{"compound": "a-In–Ga–Zn–O with cation ratio In:Ga:Zn = 3:1:2", "system": "Ga atom (with a share of the trapped electrons; neighbours O at 1.85, 1.88 and 1.90 Å; nearest metal In at 2.55 Å; 1.7 Å from the defect) at an O vacancy (charge 0; the missing O was bonded to 1 In, 1 Ga and 2 Zn; nearest metals Ga at 1.7 Å, In at 1.9 Å, Zn at 2.4 Å, Zn at 2.9 Å and Zn at 2.9 Å)", "method": "r²SCAN", "remark": "a learned potential made the glass; includes a lasting rearrangement of the glass", "defect-induced increase in the s-electron population of the atom's sphere": 0.10}
{"compound": "a-In–Ga–Zn–O with cation ratio In:Ga:Zn = 4:1:1", "system": "In atom (with a share of the trapped electrons; neighbours O at 2.11, 2.14, 2.26 and 2.35 Å; H at 2.25 Å; nearest metal In at 2.90 Å; 1.99 Å from the defect) at an O vacancy holding one H (charge -1; as H on metal; the missing O was bonded to 4 In; nearest metals In at 1.8 Å, In at 2.0 Å, In at 2.6 Å, In at 2.8 Å and In at 3.4 Å)", "method": "r²SCAN", "remark": "a learned potential made the glass; it may ionize in a larger cell; metals trap two of the electrons, and in HSE06 such forms are almost never as stable as charge +1", "defect-induced increase in the s-electron population of the atom's sphere": 0.06}
{"compound": "a-Ga2O3", "system": "Ga atom (with a share of the trapped electrons; neighbours O at 1.89, 1.94 and 1.95 Å; nearest metal Ga at 2.49 Å; 1.63 Å from the defect) at an O vacancy holding one H (charge -1; as H on metal; the missing O was bonded to 3 Ga; nearest metals Ga at 1.6 Å, Ga at 1.6 Å, Ga at 2.1 Å, Ga at 3.3 Å and Ga at 3.4 Å)", "method": "r²SCAN", "remark": "a learned potential made the glass; metals trap two of the electrons, and in HSE06 such forms are almost never as stable as charge +1", "defect-induced increase in the s-electron population of the atom's sphere": 0.11}
{"compound": "a-In–Ga–Zn–O with cation ratio In:Ga:Zn = 5:1:3", "system": "Ga atom (with a share of the trapped electrons; neighbours O at 1.87, 1.87 and 1.98 Å; nearest metal In at 2.71 Å; 2.09 Å from the defect) at an O vacancy holding one H (charge -1; as H on metal; the missing O was bonded to 1 Ga and 2 Zn; nearest metals Zn at 2.0 Å, Zn at 2.0 Å, Ga at 2.1 Å, In at 2.6 Å and Ga at 3.3 Å)", "method": "r²SCAN", "remark": "a learned potential made the glass; metals trap two of the electrons, and in HSE06 such forms are almost never as stable as charge +1", "defect-induced increase in the s-electron population of the atom's sphere": 0.08}
{"compound": "a-In–Ga–Zn–O with cation ratio In:Ga:Zn = 1:1:2", "system": "In atom (with a share of the trapped electrons; neighbours O at 2.12, 2.16, 2.19 and 2.48 Å; nearest metal Zn at 2.58 Å; 1.81 Å from the defect) at an O vacancy (charge 0; the missing O was bonded to 3 In and 1 Zn; nearest metals In at 1.8 Å, Zn at 1.8 Å, In at 2.2 Å, In at 2.9 Å and Zn at 3.7 Å)", "method": "r²SCAN", "remark": "a learned potential made the glass", "defect-induced increase in the s-electron population of the atom's sphere": 0.13}
{"compound": "a-In–Ga–Zn–O with cation ratio In:Ga:Zn = 1:3:6", "system": "Zn atom (with a share of the trapped electrons; neighbours O at 1.95, 1.96 and 2.37 Å; nearest metal Zn at 2.58 Å; 3.72 Å from the defect) at an O vacancy holding one H (charge -1; as H on metal; the missing O was bonded to 2 Ga and 2 Zn; nearest metals Ga at 1.8 Å, Ga at 2.2 Å, Zn at 2.4 Å, Zn at 2.6 Å and Zn at 2.9 Å)", "method": "r²SCAN", "remark": "a learned potential made the glass; metals trap two of the electrons, and in HSE06 such forms are almost never as stable as charge +1", "defect-induced increase in the s-electron population of the atom's sphere": 0.07}
{"compound": "amorphous InGaZnO4", "system": "In atom (with a share of the trapped electrons; neighbours O at 2.10, 2.18 and 2.20 Å; nearest metal Zn at 2.66 Å; 2.08 Å from the defect) at an O vacancy (charge 0; the missing O was bonded to 2 Ga and 1 Zn; nearest metals In at 2.1 Å, Zn at 2.1 Å, Ga at 2.2 Å, Ga at 2.9 Å and In at 3.2 Å)", "method": "r²SCAN", "remark": "a learned potential made the glass", "defect-induced increase in the s-electron population of the atom's sphere": 0.21}
{"compound": "a-In–Ga–Zn–O with cation ratio In:Ga:Zn = 1:3:2", "system": "Ga atom (with a share of the trapped electrons; neighbours O at 1.83, 1.97 and 2.02 Å; nearest metal In at 2.64 Å; 2.2 Å from the defect) at an O vacancy holding one H (charge -1; as H on metal; the missing O was bonded to 1 In and 3 Ga; nearest metals Ga at 1.8 Å, Ga at 2.2 Å, In at 2.2 Å, Ga at 2.4 Å and Ga at 3.0 Å)", "method": "r²SCAN", "remark": "a learned potential made the glass; metals trap two of the electrons, and in HSE06 such forms are almost never as stable as charge +1; includes a lasting rearrangement of the glass", "defect-induced increase in the s-electron population of the atom's sphere": 0.09}